Calculations on Nb substituting for Co in PtCoO2 [R-3m] (1 in 7) with BEEF-vdW (remark: doubtful: it includes the strain energy of another functional's geometry) yield a substitution energy of -2.19 eV.
With DFT-HSE06, we obtain for Li on the Mn site (Li_Mn) in MnAl6 [Cmcm] (1/4 substitution) a substitution energy of 0.26 eV.
With DFT-HSE06, we obtain for Ga on the B site (Ga_B) in Sr3B2O6 [R-3c] (1/8 substitution) a substitution energy of 3.45 eV.
Calculations on Cl on the Te site (Cl_Te) (8-fold site) in Tl4PbTe3 [I4/mcm] (1/12 substitution) with BLYP (remark: doubtful: it includes the strain energy of another functional's geometry) yield a substitution energy of -0.75 eV.
With PET-OMat-S (machine-learned potential), we obtain for Si on the As site (Si_As) in InAl2P2As [P63mc] (1/8 substitution) a substitution energy of 1.35 eV.
With DFT-r2SCAN, we obtain for In on the Zn site (In_Zn) in MgZnSn [Cmc21] (1/8 substitution) a substitution energy of 0.48 eV.
Calculations on Nb substituting for Sn (site 1 of 2) in SnSi3C2Ge2 [Pm] (1 in 4) with PET-OMAD-S (machine-learned potential) yield a substitution energy of 0.30 eV.
With DFT-PBEsol, we obtain for Hg substituting for Zn in MgTiZn2 [P4/mmm] (1 in 16) a substitution energy of 0.01 eV.
Calculations on Fe substituting for Ir in La2IrPd [Fm-3m] (1 in 8) with r2SCAN+rVV10 (remark: doubtful: the run may have ended in a false, metastable or unconverged electronic or spin state) yield a substitution energy of 2.46 eV.
Calculations on Hf on the Nb site (Hf_Nb) in NbMo5 [C2/m] (1/6 substitution) with DFT-r2SCAN (remark: doubtful) yield a substitution energy of 0.11 eV.
Calculations on Ag on the Rh site (Ag_Rh) in MgRh2NiC [P4/mmm] (1/12 substitution) with DFT (LDA) (remark: doubtful: it includes the strain energy of another functional's geometry) yield a substitution energy of 1.83 eV.
With BEEF-vdW, we obtain for Bi on the Sn site (Bi_Sn) (next to 1 Ge and 3 Sn) in Sn5Ge2Si5 [Pm] (1/10 substitution) (remark: doubtful: it includes the strain energy of another functional's geometry) a substitution energy of 0.62 eV.
Calculations on Ge on the Al site (Ge_Al) in Pb2AlTaO6 [R-3] (1/4 substitution) with DFT-PBEsol (remark: doubtful) yield a substitution energy of 5.47 eV.
Calculations on Si substituting for Ge in Cr3Ge [Pm-3n] (1 in 8) with SCAN+rVV10 (remark: doubtful: it includes the strain energy of another functional's geometry) yield a substitution energy of -0.65 eV.
With DFT-PBEsol, we obtain for Al on the In site (Al_In) in KInO2 [R-3m] (1/7 substitution) a substitution energy of -2.65 eV.
Calculations on Ir on the Sb site (Ir_Sb) (next to 6 Se) in Sb2Se2Te [R3m] (1/14 substitution) with rVV10 yield a substitution energy of 0.77 eV.
Calculations on W substituting for Hf in ScHfPt4In2 [P-6m2] (1 in 4) with DFT-PBEsol yield a substitution energy of 3.34 eV.
With BLYP, we obtain for Bi on the Pd site (Bi_Pd) (4-fold site) in Pd2Si [P31m] (1/18 substitution) (remark: doubtful: it includes the strain energy of another functional's geometry) a substitution energy of 3.10 eV.
Calculations on Cu on the Ti site (Cu_Ti) in antiferrodistortive SrTiO3 (1/8 substitution) with DFT-PBEsol yield a substitution energy of 9.60 eV.
With DFT-r2SCAN, we obtain for Au on the Pt site (Au_Pt) in Zr2Pt2AlBi [Fdd2] (1/8 substitution) a substitution energy of 2.21 eV.
Calculations on Li on the Al site (Li_Al) in delafossite AgAlO2 [R-3m] (1/16 substitution) with DFT-HSE06 (remark: doubtful: it includes the strain energy of another functional's geometry) yield a substitution energy of 7.15 eV.
With MACE-MPA-0 (machine-learned potential), we obtain for Sr substituting for Ba in BaCuGe3 [I4mm] (1 in 5) a substitution energy of 0.05 eV.
With DFT-PBEsol, we obtain for Co substituting for Mn in Mn2Al [I4/mmm] (1 in 18) a substitution energy of 0.27 eV.
With DFT-r2SCAN, we obtain for Ir on the Si site (Ir_Si) in cubic CaSiO3 perovskite (1/7 substitution) (remark: doubtful) a substitution energy of 8.00 eV.
With MACE-MPA-0+D3(BJ) (machine-learned potential), we obtain for Si substituting for B in AlBN2 [P3m1] (1 in 9) a substitution energy of -0.53 eV.
With DFT-HSE06, we obtain for Ca on the La site (Ca_La) (17-fold site) in La3Ru2Zn9 [C2/m] (1/6 substitution) a substitution energy of 0.72 eV.
Calculations on Nb on the Mo site (Nb_Mo) (next to 4 S and 2 Se) in MoVS3Se [P1] (1/4 substitution) with SevenNet-l3i5 (machine-learned potential) (remark: doubtful: it includes the strain energy of another functional's geometry) yield a substitution energy of -0.29 eV.
Calculations on Re on the Mg site (Re_Mg) (4-fold site) in Mg3BN3 [P4/mmm] (1/24 substitution) with DFT-r2SCAN yield a substitution energy of 3.89 eV.
Calculations on Ga on the Nb site (Ga_Nb) (12-fold site) in Nb3B2 [P4/mbm] (1/18 substitution) with DFT-r2SCAN yield a substitution energy of 0.76 eV.
With MACE-MPA-0 (machine-learned potential), we obtain for Ga substituting for Ni in L12 Ni3Sn [Pm-3m] (1 in 24) a substitution energy of 0.14 eV.
Calculations on Sn on the Ge site (Sn_Ge) in ZrPdGe [Pnma] (1/8 substitution) with PET-OMat-S+D3(BJ) (machine-learned potential) yield a substitution energy of 0.88 eV.
Calculations on Rb on the Sr site (Rb_Sr) in SrZrO3 [Pnma] (1/8 substitution) with DFT-PBEsol yield a substitution energy of 4.93 eV.